Calculated properties

We ran PET-MAD-S 1.6 (machine-learned potential) on AsBiHf (#129) and found that its heat of formation is -0.3 eV/atom.
We ran SCAN+rVV10 on MgCd3Te4 (Amm2) and found that its heat of formation is -0.6 eV/atom.
When NbO3Sr (#167) is calculated with mBEEF (remark: doubtful: it includes the strain energy of another functional's geometry), the heat of formation is -3.1 eV/atom.
When VMoP2 (Pmm2) (3 + 3 superlattice) is calculated with OFR2 (remark: doubtful: it includes the strain energy of another functional's geometry), the heat of formation is -0.8 eV/atom.